Calculated properties

- ScTi3 (Pmmn): HISS electronic density of states near the Fermi level (within about 0.2 eV) 0.590 states/eV per atom
- Zr2TiSiO8 (Cmm2), hafnium replacing titanium (Hf(Ti)), 1 in 4: RS-DDH calculated widest band gap in the vicinity of the Fermi level 4.264 eV, calculated E_LUMO − E_HOMO 4.264 eV
- (001)-oriented CrNi2 surface (I4/mmm), 16.0 Å film: DFT (r2SCAN) electronic density of states near the Fermi level (within about 0.2 eV) 1.159 states/eV per atom
- CaCuO2 (P4/mmm), germanium replacing copper (Ge(Cu)), 1 in 8: optB88-vdW electronic density of states near the Fermi level (within about 0.4 eV) 0.130 states/eV per atom
- Ti3VC3 (Cmcm), (001) surface, 8.6 Å film: DFT (r2SCAN) average distance from each atom to its closest neighbor 2.020 Å, distance between the top and bottom atomic planes of the slab 6.746 Å, shortest interatomic contact 1.934 Å
- (11-20)-oriented IrB3 surface (P63/mmc), 7.3 Å film: TM (remark: doubtful: it includes the strain energy of another functional's geometry) γ_surf 2.44 J m-2
- Sn2InSbTe5 (Cmc21), two-dimensional structure, 1 layer: HSE12s CBM depth below vacuum 3.94 eV
- MnFeNi14 (P4/mmm), neutral nickel monovacancy (V(Ni)) (site 1 of 5), 32-atom cell, from the pure elements: DFT-PBEsol defect formation enthalpy ΔHf 1.58 eV
- Y6BiSe5 (C2/m), neutral B interstitial, 36-atom cell, from the pure elements: DFT (r2SCAN) defect formation enthalpy ΔHf 2.67 eV
- Ag3AsSe4 (P-43m): DFT (r2SCAN) lattice constant a 5.939 Å
- Mg2AuAg (P4/mmm), copper replacing magnesium (Cu(Mg)), 1 in 16: r2SCAN+SOC electronic density of states near the Fermi level (within about 0.4 eV) 0.266 states/eV per atom
- MgCd5S2Te4 (P1), mercury replacing cadmium (Hg(Cd)) (site 4 of 5), 1 in 10: DD-r2SCANH+SOC calculated widest band gap in the vicinity of the Fermi level 1.259 eV, calculated E_LUMO − E_HOMO 1.259 eV